Computed values

OH-terminated amorphous InGaZnO4 (6.9 OH nm⁻²), loss peak (mostly the C-C stretch of CH3 bonded to C) in the infrared difference spectrum (after less before, reacting groups only, field normal to the surface, 20 cm-1 line width) of the step O-H* + O-SiH2(NHtBu)* → (O)2SiH2* + tBuNH2 (earlier: SiH2(NHtBu)2 binds at O-H and loses NHtBu as tBuNH2), 1.2 nm² surface cell; r2SCAN+rVV10 (remark: not checked against measurements; one small patch, and a learned potential made the glass; the product may have lower forms); I_IR lost per cell (one line of equal height) 21 km/mol